DFT results

formula, space group, method, occupied Au d-band center [eV]
Au₃Cs₂, #71, r2SCAN meta-GGA, -4.05
Au₃₆Cs₃₅, #25, r2SCAN meta-GGA, -3.14